Computed values

Crystal & Space group & Method & Remark & Relative total energy (P63/m phase taken as zero) [meV per atom] \\
\hline
γ-Si3N4 & Fd-3m & PBE & doubtful: it includes the strain energy of another functional's geometry & 120.0 \\
cubic spinel Ge$_3$N$_4$ & - & MACE-MPA-0+D3(BJ) (machine-learned potential) & - & 77.39 \\